Calculated properties

We ran r2SCAN+U+rVV10 on orthorhombic Ti3SnO8 (Cmmm, #65) and found that its volume is 10.8 Å³ per atom.

We ran the RPA on formation and cohesion (on r2SCAN's orbitals) on Sr2AlO4 (I4/mmm) and found that its cohesive energy by the RPA is 5.24 eV per atom and its formation energy by the RPA is -2.943 eV per atom.

When ScFe2Si2 (Pbcm) is calculated with r²SCAN, the energy of formation is -0.57 eV per atom.

When triclinic RbHSeO3 (P-1, #2) is calculated with diffusion Monte Carlo on cohesion (with LDA's fixed nodes), the cohesive energy by diffusion Monte Carlo is 3.65 eV per atom.

We ran r²SCAN on NaSr2 (P4/nmm) and found that its net moment is 0.00 μB per atom.

When the (11-21) surface of Cu2ZrSn (P63/mmc) is calculated with r²SCAN, the work function is 4.28 eV.

When monoclinic RbLiZn3O4 (Cm, #8) is calculated with r²SCAN, the density is 5.16 g/cm³, the energy above competing phases is 6 meV/atom and the cohesive energy is 3.68 eV/atom.

When rhombohedral Mg2P2Se6 (R-3, #148) is calculated with diffusion Monte Carlo on cohesion (with LDA's fixed nodes, against r2SCAN+rVV10), the correction by diffusion Monte Carlo to the cohesive energy is -0.16 eV per atom.

We ran r²SCAN on the (331) surface of cubic CoNi (Fd-3m, #227) and found that its surface energy is 2.52 J/m².

When monoclinic CaSbS2I (C2/m, #12) is calculated with r2SCAN+rVV10, the volume is 28.3 Å³ per atom.

When FeCo3B4 (Pm) is calculated with r²SCAN, the swelling on filling with H is 3.8 %, the mean binding energy of H in the voids is -1.20 eV, the H atoms taken up per formula unit is 1, the energy above rivals once filled with H is 157 meV per atom and the volume that each H atom adds is 2.36 Å³.

When Sr2GdRuO6 (P21/c) is calculated with r²SCAN, the shear modulus is 67 GPa and the Young's modulus is 175 GPa.